Calculated properties

the removal of N2 from gaseous Mo(CO)5(N2) to leave Mo(CO)5 was studied in ωB97M-V//ωB97X-D3(BJ) (remark: not checked against measurements), where its dissociation energy at 0 K equals 0.77 eV.

Within LAK on r2SCAN geometries, an O atom (bonded to 2 Ga and 1 Zn; 2.87 Å from the defect) at interstitial H (charge -1; as a hydroxyl; nearest metals Zn at 2.5 Å, Zn at 2.5 Å, Zn at 2.5 Å, Ga at 3.2 Å and Ga at 3.2 Å) in amorphous oxide with a metal composition of In:Ga:Zn = 1:2:1 (remark: such values missed their lab check; a learned potential made the glass; metals trap two of the electrons, and in HSE06 such forms are almost never as stable as charge +1; includes a lasting rearrangement of the glass) is found to have a ¹⁷O C_Q of 4.60 MHz.

Within r2SCAN ΔSCF, the Bi(Si)-N(Si) complex in Si-I (charge 0, atom: N with 3 Si at 1.84 Å, part of the defect) (remark: such values missed their lab check; one k-point can split like atoms by about 0.3 eV) is found to have a N 1s BE shift referenced to the nitrogen-on-silicon defect with charge -1 of 0.40 eV, an initial-state contribution to the N 1s core-level shift relative to substitutional N on the Si site in charge state -1 of 0.39 eV and a final-state screening term in ΔE_B(N 1s) relative to N_Si(q = -1) of 0.01 eV.

gaseous TaFCl2⁺ (doublet, cation of: dichlorofluorotantalum) was studied in ωB97X-D3(BJ), where its zero-point vibrational energy (ZPVE) equals 0.126 eV.

Al(C2H5)3(ads) on θ-CuAl2(001) (Al-term., 6.2 C2H5/nm² preadsorbed) (1.46 nm² cell) was studied in r2SCAN+rVV10//rev-vdW-DF2 (remark: a rough estimate, and no saddle; the path's top lies elsewhere), where its molecular penetration barrier of the covering layer, gas-phase reference equals 0.73 eV.

The reaction O-H* + Hf(MeCp)2Me(OMe) → O-Hf(MeCp)2(OMe)* + CH4 (Hf(MeCp)2Me(OMe) = methoxo(methyl)bis(methylcyclopentadienyl)hafnium) on a-Al2O3 with a surface OH coverage of 7.2 per nm² (2.22 nm² cell, gas at 10 Pa) was studied in transition-state theory on ωB97M-V//r2SCAN+rVV10 (remark: r2SCAN+rVV10 missed its lab check on sticking probabilities; includes a rearrangement of the surface; one patch of a glass that a learned potential made; the slab has a lower form), where its Arrhenius activation energy of the reaction from the adsorbed state at 250 °C equals 0.70 eV and its base-10 logarithm of the unimolecular rate constant from the adsorbed state in s⁻¹ at 250 °C equals 6.5.

An O atom (bonded to 1 In, 1 Ga and 2 Zn; 3.99 Å from the defect) at interstitial H (charge -1; as H on metal; nearest metals Ga at 1.6 Å, Ga at 2.1 Å, Zn at 2.9 Å, Ga at 3.2 Å and Ga at 3.2 Å) in amorphous oxide with a metal composition of In:Ga:Zn = 2:1:2 was studied in HSE06 on r2SCAN geometries (remark: such values missed their lab check; a learned potential made the glass; usually not the lowest form at this charge), where its ¹⁷O C_Q equals 3.19 MHz.

Within RPBE ΔSCF on r2SCAN+rVV10 geometries, an F atom (bonded to 3 W of the surface; one of 2 alike) of reacted ClF3 (split into Cl (on W) and 3 × F (on W)) on clean W(110) (coverage 0.88 per nm²) (remark: not checked against measurements; other products may be lower) is found to have a core-level shift (CLS) of F 1s, after addition of the surface's pre-adsorption work function, with respect to the mean over the distinct F atoms bound to Cl in the free ClF3 molecule of -3.55 eV.